{"compound": "tungsten silicide W₂Si", "space_group": "I4/mcm", "system": "Sn_{Si} center, 1 out of 8", "method": "r²SCAN", "substitutional energy [eV]": 4.3}
{"compound": "Pd2B", "space_group": "Pnnm", "system": "Ga substituting for B, 1 in 8", "method": "HSE06", "substitutional energy [eV]": 0.5}